{"formula": "bare TiN (100) substrate", "case": "Ga atom (in ClGa; bonded to Cl) of reacted GaCl3 (split into ClGa (on Ti) and 2 × Cl (on Ti)), areal coverage of 0.86 per square nanometer", "xc": "r²SCAN+rVV10", "remark": "other products may be lower", "Ga–Cl bond length [Å]": 2.51, "perpendicular height above the outermost heavy atom of the adsorbate-free substrate [Å]": 3.9}